DFT results

diamond cubic Si, pair made of a substitutional zinc dopant and an interstitial chromium atom (Zn_Si–Cr_i), charge -1, spin 5/2, about C3v symmetry, nucleus: Si with 4 Si at 2.32 to 2.36 Å, 4.83 Å from the atom with the most spin, mean of 3 alike by HSE (remark: the isotropic part lacks core polarization) -> smallest-magnitude principal value of the ²⁹Si hyperfine tensor -7.68 MHz, ²⁹Si hyperfine parameter A_2 (principal values ordered by magnitude) -7.69 MHz, largest-magnitude principal value of the ²⁹Si hyperfine tensor -8.87 MHz
4H-SiC, pair made of substitutional vanadium on the silicon site and a missing silicon atom, 4H polytype, charge -2, spin 1/2, on the hexagonal site of Si and the quasi-cubic site of Si, about C1 symmetry, nucleus: Si with 4 C at 1.83 to 1.91 Å, 1.83 Å from the atom with the most spin, the higher in isotropic coupling's size of 2 such by HSE (remark: the ground state is unsure; the isotropic part lacks core polarization) -> smallest-magnitude principal value of the ²⁹Si hyperfine tensor 28.6 MHz, ²⁹Si hyperfine parameter A_2 (principal values ordered by magnitude) 30.6 MHz, largest-magnitude principal value of the ²⁹Si hyperfine tensor 32.8 MHz